Computed values

crystal, space group, functional, E_form [eV atom⁻¹]
PbGeSi₆, "Amm2, orthorhombic", r2SCAN, 0.17